First-principles data

Task: estimate the DFT-LDA result for ZrSSe/SnS2 heterobilayer (top/bottom) in AbC/AcB stacking, upper layer Se-Zr-S bottom to top (sites lettered from the bottom, anions in capitals, strained to a common lattice) (remark: not checked against measurements).
Answer: interlayer distance between facing atomic planes 2.902 Å, Δφ (electrostatic potential in vacuum, above minus below) 178.3 mV, frequency of the shearing vibration between rigid layers 15.7 cm⁻¹ and rigid-layer breathing mode frequency 35.6 cm⁻¹